Calculations on rhombohedral Ni$_{15}$O$_{16}$ [#166] with r²SCAN+U yield a ħω_p of 1.03 eV, an rms Fermi velocity ⟨v_F²⟩^(1/2) of 1.46 ×10⁵ m/s, a ρ$_{0λ}$ product of 73.8 ×10⁻¹⁶ Ω m², a lowest plasma frequency ω$_p$ of 0.99 eV, a highest plasma frequency ω$_p$ in any direction of 1.09 eV and a ρ × λ (best axis) of 64.4 ×10⁻¹⁶ Ω m².